* C4P2F12 (space group P-1): r2SCAN+rVV10 ΔHf -1.54 eV/atom
* Co5 Ga2 Mn1 (space group P4/mmm, #123): r²SCAN bulk modulus B 188 GPa